First-principles data

With RPBE, we obtain for Co substituting for Al (Co(Al)) in Al3Zr (zirconium trialuminide) (I4/mmm) (the 4e Al site, D023 structure) a local magnetic moment of the Co defect atom along the cell's of 1.40 μB.

Calculations on Co substituting for Si (Co(Si)) in RhSi (rhodium silicide) (Pnma) with DFT-PBEsol yield a local magnetic moment of the Co defect atom along the cell's of 1.83 μB.

With DFT-PBEsol, we obtain for Co on Si's site in MoSi2 (I4/mmm) a local magnetic moment of the Co defect atom along the cell's of 1.44 μB.

Calculations on a Co-on-Si antisite (Co(Si)) in CoSi (cobalt monosilicide) (P213) with DFT-PBEsol yield a local magnetic moment of the Co defect atom along the cell's of 1.59 μB.

With DFT-PBEsol, we obtain for Co on Si's site in TiSi2 (Cmcm) (the 4c Si site whose nearest neighbor is Si at 2.38 Å) a local magnetic moment of the Co defect atom along the cell's of 0.86 μB.

With DFT-PBEsol, we obtain for Co substituting for Si (Co(Si)) in Mo3Si (trimolybdenum silicide) (Pm-3n) (remark: it's magnetic in only some functionals) a local magnetic moment of the Co defect atom along the cell's of 0.00 μB.

With DFT-PBEsol, we obtain for Co on Si's site in WSi2 (I4/mmm) a local magnetic moment of the Co defect atom along the cell's of 1.18 μB.

Calculations on Co substituting for Si (Co(Si)) in TiSi (titanium monosilicide) (Pnma) with DFT-PBEsol (remark: it's magnetic in only some functionals) yield a local magnetic moment of the Co defect atom along the cell's of 0.00 μB.